Simulation summary

Within r²SCAN, a Ga atom (bonded to 4 O; 3.73 Å from the defect) at interstitial H (charge -1; as a hydroxyl; nearest metals Ga at 2.4 Å, Ga at 2.5 Å, Zn at 2.5 Å, Zn at 3.2 Å and In at 3.4 Å) in InGaZnO4 (amorphous, low density, 4.75 g/cm³) (remark: not checked against measurements; a learned potential made the glass; metals trap two of the electrons, and in HSE06 such forms are almost never as stable as charge +1; includes a lasting rearrangement of the glass; without the cell's charged background, about 0.2 eV higher per unit of positive charge; with the core hole its sign may differ) is found to have an initial-state contribution to the Ga 1s binding energy shift from the average over Ga atoms in the defect-free film of -0.10 eV and an initial-state Ga 1s core-level shift (CLS) from the same atom's binding energy in the pristine structure of 0.11 eV.